Computed values

When gaseous Ir(NO) (name: nitrosyliridium) is calculated with binary-encounter-Bethe (BEB) theory on G0W0 levels//ωB97X-D3(BJ) (remark: not checked against measurements), the electron-impact ionization rate coefficient (Maxwellian electrons, kT = 2 eV) is 9.8e-16 m³/s, the electron-impact ionization rate coefficient (Maxwellian electrons, kT = 3 eV) is 5.4e-15 m³/s, the electron-impact ionization rate coefficient (Maxwellian electrons, kT = 5 eV) is 2.5e-14 m³/s and the electron-impact ionization rate coefficient (Maxwellian electrons, kT = 10 eV) is 9.9e-14 m³/s.